Compound	Space group	System	Functional	Formation energy per atom [eV per atom]	measured
tetragonal BaFeGe3Mn4	P4/mmm	-	r²SCAN	-0.31	-
tetragonal LiMgNaSiTe4	I-4	-	r2SCAN+rVV10	-0.73	-
Tm6GaSb2	P-62m	-	r²SCAN	-0.79	-
orthorhombic F6N3P3	Pnma	-	r²SCAN	-1.93	-
triclinic Ca12O25Te4	P1	-	r²SCAN	-2.52	-
orthorhombic B6Ba2BrCo6Gd2	Amm2	-	r²SCAN	-0.55	-
cubic Au12Cu7IrPd12	Pm-3m	-	r²SCAN	-0.07	-
rhombohedral HgMo3Te6	R3m	-	r2SCAN+rVV10	-0.26	-
triclinic BCu14Hg6In13MgS35	P1	-	r2SCANh	-0.60	-
tetragonal GaNaPd2Se4	I-42d	-	HSE06	-0.63	-
hexagonal KN16Nb4Si8	P-6m2	-	r²SCAN	-1.19	-
Ca3MgTe4O16	P2	-	r²SCAN	-1.89	-
SrPd3O4	Pm-3n	-	r2SCANh	-1.31	-
SrCa2Pb4S7	I4/mmm	-	r2SCAN+rVV10	-1.43	-
Mg2CdZn2Se5	Imm2	-	r2SCAN+rVV10	-1.04	-
BiAl(BO3)2	R-3	-	r²SCAN	-2.48	-
cubic arsenic trioxide	-	-	r²SCAN	-1.25	formation enthalpy = -1313.9 kJ/mol, or -1.3618 eV/atom (cubic, 298 K)
orthorhombic Cd8Hf8O	Pmm2	no spin	r²SCAN	-0.23	-
tetragonal AgBeCuSiTe4	I-4	-	HSE06+D3	-0.18	-
orthorhombic NiO5Ti2	Cmcm	-	r2SCAN+U	-2.75	-
GeW2O8	P212121	-	HSE06	-1.96	-
monoclinic CaO4Sr	C2	-	r²SCAN	-2.12	-
orthorhombic LiP3	Pmn21	-	r2SCAN+rVV10	-0.29	-
CsZr9Se12	P31m	no spin	r²SCAN	-1.44	-